Simulation summary

| Crystal | Space group | Functional | Result |
|---|---|---|---|
| BaCoGa6 | P4/mmm | r²SCAN | bulk modulus 67 GPa |
| AuTaWO6 | C222_1, no. 20 | r²SCAN | shear modulus 40 GPa; Young's modulus 110 GPa |